Computed values

- gas-phase dissociative electron attachment e⁻ + IrCp(NCMe) → Ir(NCMe) + Cp⁻, NCMe: acetonitrile: B2GP-PLYP-D3(BJ)//ωB97X-D3(BJ) (remark: not checked against measurements) thermodynamic threshold (T = 0 K) 1.80 eV
- the gas-phase ion-pair formation e⁻ + SiF2(OiPr) → SiF2⁻ + OiPr⁺ (rearranged) + e⁻: ωB97M-V//ωB97X-D3(BJ) (remark: not checked against measurements) thermodynamic threshold (T = 0 K) 8.07 eV